Computed values

| Formula | System | Method | Remark | Result |
|---|---|---|---|---|
| β-Si3N4(0001) with 6.0 NH2 and 6.0 NH per nm² | reaction Hf-N-H* + WF6 → Hf-N-WF5* + HF (next cycle's ligand exchange; following N-H* + HfCl4 → N-HfCl3* + HCl and then N-HfCl3* + NH3 → N-HfCl2(NH2)* + HCl and then N-HfCl2(NH2)* + NH3 → N-HfCl(NH2)2* + HCl and then N-HfCl(NH2)2* + NH3 → N-Hf(NH2)3* + HCl; the grafted Hf is bonded to one N and two NH2 of the surface), 1.50 nm² cell | transition-state theory on HSE06-D3(BJ)//r2SCAN+rVV10 | r2SCAN+rVV10 missed its lab check on barriers; other bonds change too | log10(k/s⁻¹) from an intermediate at 100 °C 1.5; log10(k/s⁻¹) from an intermediate at 200 °C 4.1; log10(k/s⁻¹) from an intermediate at 300 °C 5.7; log10(k/s⁻¹) from an intermediate at 400 °C 6.9 |
| otherwise H-terminated Si(001)-(2×1) | reaction SiH2CH3* + H* → SiH2* + CH4(g) (elimination from an adsorbed fragment; the group's CH3 leaves with the other site's H) at the two atoms of one dimer (Ge-SiH2CH3 and Ge-H), 2.36 nm² surface cell | transition-state theory on RPBE//r2SCAN+rVV10 | not checked against measurements | log10(k/s⁻¹) at 400 °C -5.3; log10(k/s⁻¹) at 600 °C -1.2; log10(k/s⁻¹) at 800 °C 1.5; log10(k/s⁻¹) at 1000 °C 3.3 |
| Si(100)-(2×1), with one Cl on each dimer atom | etch step (*Si)2SiCl2 → the surface without it + SiCl2(g) (SiCl2 leaving; once the site has reacted with 1 HCl), 1.18 nm² cell | transition-state theory on RPBE//r2SCAN+rVV10 | r2SCAN+rVV10 missed its lab check on barriers; includes the strain of a crowded layer; the products lie above the transition state | log10(k/s⁻¹) for barrier crossing at 25 °C -15.0; log10(k/s⁻¹) for barrier crossing at 250 °C -2.7; log10(k/s⁻¹) for barrier crossing at 600 °C 3.9 |
| OH-terminated amorphous SiO₂ (4.1 OH nm⁻²) | reaction O-H* + InMe3 → O-InMe2* + CH4 (first ligand exchange), 1.45 nm² supercell | transition-state theory on r2SCAN+rVV10 | this method missed its lab check on barriers; one patch of a glass that a learned potential made | base-10 logarithm of the forward reaction rate constant (s⁻¹) from the adsorbed complex at 100 °C 11.3; base-10 logarithm of the forward reaction rate constant (s⁻¹) from the adsorbed complex at 200 °C 11.6; base-10 logarithm of the forward reaction rate constant (s⁻¹) from the adsorbed complex at 300 °C 11.8; base-10 logarithm of the forward reaction rate constant (s⁻¹) from the adsorbed complex at 400 °C 11.9 |